Computed values

Crystal & Space group & Case & Theory & Remark & Result \\
\hline
CdSnF$_6$ & R$\bar{3}$, #148 & - & PBE0@PBE & - & calculated width of the largest electronic gap close to E$_F$ 6.737 eV; calculated E$_{LUMO}$ − E$_{HOMO}$ 6.737 eV \\
AlBP$_2$ & R3m, #160 & - & DFT (PBE) & - & lattice parameter a 3.537 angstrom; c lattice constant 17.93 angstrom; D$_{calc}$ 2.557 g/cm3; mean NN distance 2.090 angstrom; average nearest-neighbor distance around Al (CN = 4) 2.302 angstrom \\
TiVO$_4$ & I$\bar{4}$m2, #119 & (1 0 0) face, 3.8 Å film & DFT (PBE) & - & mean NN distance 1.814 angstrom; height difference between the highest and lowest nuclei in the film 2.253 angstrom; minimum atomic pair distance r$_{min}$ 1.716 angstrom \\
wurtzite CuI & P6$_3$mc, #186 & (10$\bar{1}$0) face, 14.9 Å film & DFT (PBE) & - & E$_{surf}$ 0.1 J/m² \\
MnCo$_2$Si & - & film with its surfaces parallel to the (110) planes, about 8 Å thick & DFT (r2SCAN) & - & density of states within about 0.2 eV of the Fermi energy 0.467 states/eV per atom; spin polarization near the Fermi level 27.76 %; largest atomic spin magnetic moment 3.594 μB \\
Fe3Pt4Ni5 & Pmmm & - & DFT (r2SCAN) & - & E$_{form}$ -0.3 eV/atom \\
NaLiY2Se4 & C2/m & - & DFT (PBE) & - & harmonic mean of the directional hole effective masses 0.513 m_0 \\
WV2MoO10 & P-4 & sheet, 1 layer & DFT (PBE) & - & largest atomic spin magnetic moment 0.902 μB \\
fluorite-type CoSi$_2$ & Fm$\bar{3}$m, #225 & - & DFT (r2SCAN) & - & density of states within about 0.4 eV of the Fermi energy 0.329 states/eV per atom \\
Na2Au3 & - & (100) film, about 7 Å thick & DFT (PBE) & - & WF 4.0 eV \\
TaSi$_2$ & P3$_2$12, #153 & Ge$_{\mathrm{Si}}$ defect, 1 in 18 & DFT (PBE) & doubtful: it includes the strain energy of another functional's geometry & substitution energy 0.6 eV \\
ordered LiTa$_{0.5}$Nb$_{0.5}$O$_3$ & Amm2, #38 & (0 1 0) face, 13.1 Å film & DFT (PBE) & - & VBM depth below vacuum 7.8 eV \\